DFT results

Formula & System & Functional & Remark & Slope of the potential step versus applied field (out-of-plane electronic polarizability per unit area divided by ε_0) [Å] \\
\hline
α-In2Se3-type monolayer of Al2Se3 in its polar form & 4-fold metal below, 6-fold metal above, D/ε0 applied along the layer normal, positive up, atoms held in place & LDA & not checked against measurements & 7.98 \\